| Formula | Space group | Case | Theory | Remark | Result |
|---|---|---|---|---|---|
| NbOsBi | F-43m, no. 216 | lattice fixed to that of NbOsSb | DFT (r2SCAN) | - | average nearest-neighbour interatomic distance 2.685 Å; mean Bi-site bond distance (CN = 4) 2.685 Å |
| La2PtCuC | P4/mmm | on the lattice of La2CoCuC | DFT (r2SCAN) | - | average nearest-neighbour interatomic distance 2.423 Å; mean Pt-site bond distance (CN = 2) 1.799 Å |
| NaLiIn2Se4 | I-4, no. 82 | lattice fixed to that of NaLiGa2Se4 | DFT (r2SCAN) | - | average nearest-neighbour interatomic distance 2.516 Å; mean In-site bond distance (CN = 4) 2.545 Å |
| IrAgIn2 | Pmmm, no. 47 | lattice fixed to that of IrRhIn2 | DFT (r2SCAN) | - | average nearest-neighbour interatomic distance 2.773 Å; mean Ag-site bond distance (CN = 14) 2.994 Å |
| Sn7C | P-43m, no. 215 | +3% shear deformation between [001] and [110] | DFT (r2SCAN) | - | average nearest-neighbour interatomic distance 2.502 Å; minimum distance from Sn to its nearest neighbors 2.305 Å; maximum first-shell bond length around tin 2.842 Å |
| tin(II) sulfide | Fm-3m, no. 225 | lattice fixed to that of ZnS | DFT (PBEsol) | - | average nearest-neighbour interatomic distance 2.509 Å; mean Sn-site bond distance (CN = 6) 2.509 Å |
| MgSe2 | Pnnm, no. 58 | lattice fixed to that of MgTe2 | DFT (r2SCAN) | - | average nearest-neighbour interatomic distance 2.635 Å; mean Se-site bond distance (CN = 4) 2.869 Å |
| CsBaN3O6 | R3, no. 146 | lattice fixed to that of CsCaN3O6 | DFT (r2SCAN) | - | average nearest-neighbour interatomic distance 1.549 Å; mean Ba-site bond distance (CN = 9) 2.703 Å |
| FeGaSi | F-43m, no. 216 | lattice fixed to that of FeGaGe | DFT (r2SCAN) | - | average nearest-neighbour interatomic distance 2.429 Å; mean Si-site bond distance (CN = 4) 2.429 Å |
| PtS | P42/mmc | +2.25% shear strain between [110] and [001] | DFT (r2SCAN) | - | average nearest-neighbour interatomic distance 2.320 Å; minimum distance from Pt to its nearest neighbors 2.320 Å; maximum first-shell bond length around platinum 2.324 Å |
| ZrMo3CN3 | Amm2, no. 38 | lattice fixed to that of ZrNb3CN3 | DFT (r2SCAN) | - | average nearest-neighbour interatomic distance 2.169 Å; mean Mo-site bond distance (CN = 6) 2.241 Å |
| ZrSiO4 | I41/amd | +2% biaxial strain in the (110) plane, other dimensions held | DFT (r2SCAN) | - | average nearest-neighbour interatomic distance 1.729 Å; minimum distance from O to its nearest neighbors 1.642 Å; maximum first-shell bond length around oxygen 1.642 Å |
| CaMo2O5 | P2_1/m, no. 11 | under biaxial strain of +3% in the (100) plane, other dimensions fixed | DFT (r2SCAN) | - | average nearest-neighbour interatomic distance 1.951 Å; minimum distance from Ca to its nearest neighbors 2.389 Å; maximum first-shell bond length around calcium 2.499 Å |
| Hf3Si5C8 | P3m1, no. 156 | lattice fixed to that of Ti3Si5C8 | DFT (r2SCAN) | - | average nearest-neighbour interatomic distance 1.880 Å; mean Hf-site bond distance (CN = 4) 2.057 Å |
| KScO2 | P6_3/mmc, no. 194 | lattice fixed to that of RbScO2 | DFT (r2SCAN) | - | average nearest-neighbour interatomic distance 2.341 Å; mean K-site bond distance (CN = 6) 2.817 Å |
| ordered Cd0.5Zn0.5S | R3m, no. 160 | +4.5% shear deformation between [0001] and [11-20] | DFT (PBEsol) | - | average nearest-neighbour interatomic distance 2.384 Å; minimum distance from S to its nearest neighbors 2.311 Å; maximum first-shell bond length around sulfur 2.511 Å |
| A15 niobium-germanium | - | ε = +1.5% along [110], all other strain components zero | DFT (r2SCAN) | - | average nearest-neighbour interatomic distance 2.648 Å; maximum first-shell bond length around germanium 2.906 Å |
| TaNSe | R-3m | on the lattice of TaNS | r2SCAN+D3(BJ) | - | average nearest-neighbour interatomic distance 2.258 Å; mean Se-site bond distance (CN = 3) 2.645 Å |
| Ti2ZrVGe2 | P-4m2, no. 115 | under biaxial strain of -1.5% in the (001) plane, other dimensions fixed | DFT (r2SCAN) | - | average nearest-neighbour interatomic distance 2.598 Å; minimum distance from Ge to its nearest neighbors 2.601 Å; maximum first-shell bond length around germanium 2.733 Å |
| ordered Mg0.75Cd0.25Se | R-3m, no. 166 | lattice fixed to that of Mg3ZnSe4 | DFT (PBEsol) | - | average nearest-neighbour interatomic distance 2.693 Å; mean Cd-site bond distance (CN = 6) 2.756 Å |
| LaAuZn2Sn | I4mm, no. 107 | lattice fixed to that of SrAuZn2Sn | DFT (r2SCAN) | - | average nearest-neighbour interatomic distance 2.785 Å; mean La-site bond distance (CN = 16) 3.525 Å |
| CuAgGa2Br8 | C2 | at 6 GPa | DFT (r2SCAN) | doubtful: two programs disagree under PBEsol | average nearest-neighbour interatomic distance 2.346 Å |
| CsMgBeBr5 | P1 | on the lattice of CsMgBeCl5 | hybrid DFT (HSE06) | - | average nearest-neighbour interatomic distance 2.409 Å; mean first-shell distance ⟨R⟩ for the Br site 2.224 Å |
| WCu3 | P6_3/mmc, no. 194 | lattice fixed to that of WIr3 | DFT (r2SCAN) | - | average nearest-neighbour interatomic distance 2.700 Å; mean Cu-site bond distance (CN = 12) 2.736 Å |
| Ca2Sn3Al | Cm, no. 8 | lattice fixed to that of Ca2Ga3Al | DFT (r2SCAN) | - | average nearest-neighbour interatomic distance 2.718 Å; mean Sn-site bond distance (CN = 10) 3.039 Å |
| CdZn4S4Se | Imm2, no. 44 | lattice fixed to that of MgZn4S4Se | DFT (r2SCAN) | - | average nearest-neighbour interatomic distance 2.356 Å; mean Cd-site bond distance (CN = 4) 2.505 Å |
| ordered GaTe0.75Se0.25 | Pm, no. 6 | +3% shear deformation between [100] and [010] | r2SCAN+D3(BJ) | - | average nearest-neighbour interatomic distance 2.513 Å; minimum distance from Ga to its nearest neighbors 2.425 Å; maximum first-shell bond length around gallium 2.683 Å |
| BaGeAs2O8 | C2/m, no. 12 | under biaxial strain of +1% in the (001) plane, other dimensions fixed | hybrid DFT (HSE06) | doubtful: two programs disagree under PBEsol | average nearest-neighbour interatomic distance 1.785 Å; minimum distance from As to its nearest neighbors 1.655 Å; maximum first-shell bond length around arsenic 1.709 Å |
| C49 hafnium digermanide | - | ε = +2% along [001], all other strain components zero | DFT (r2SCAN) | - | average nearest-neighbour interatomic distance 2.696 Å; minimum distance from Ge to its nearest neighbors 2.613 Å; maximum first-shell bond length around germanium 2.886 Å |
| ZrTi2Ni3Si3 | P3m1, no. 156 | lattice fixed to that of ZrTi2Pt3Si3 | hybrid DFT (HSE06) | - | average nearest-neighbour interatomic distance 2.507 Å; mean Ni-site bond distance (CN = 8) 2.569 Å |
| Ta2Ti2CN3 | P3m1 | on the lattice of Ta2W2CN3 | DFT (r2SCAN) | - | average nearest-neighbour interatomic distance 2.188 Å; mean Ti-site bond distance (CN = 6) 2.198 Å |
| ilmenite-type MnNiO3 | - | under biaxial strain of -3% in the (0001) plane, other dimensions fixed | hybrid DFT (HSE06) | - | average nearest-neighbour interatomic distance 1.855 Å; minimum distance from Mn to its nearest neighbors 1.831 Å; maximum first-shell bond length around manganese 1.884 Å |